First-principles data

* the gas-phase dissociative electron attachment e⁻ + AuCl(C2H4) → AuCl⁻ + C2H4: PBE0-D3(BJ)//ωB97X-D3(BJ) (remark: not checked against measurements) thermodynamic threshold (T = 0 K) 0.06 eV
* the gas-phase ion-pair formation e⁻ + CFBr2I → CFBr2⁺ + I⁻ + e⁻: CCSD(T)//ωB97X-D3(BJ) (remark: not checked against measurements) thermodynamic threshold (T = 0 K) 6.92 eV
* gas-phase dissociative electron attachment e⁻ + AlH2(OiPr) → AlH2 + OiPr⁻: CCSD(T)//ωB97X-D3(BJ) (remark: not checked against measurements) thermodynamic threshold (T = 0 K) 3.27 eV
* electron-attachment-induced OH loss from gas-phase SbO(OH) giving SbO⁻: PBE0-D3(BJ)//ωB97X-D3(BJ) (remark: not checked against measurements) thermodynamic threshold (T = 0 K) 1.98 eV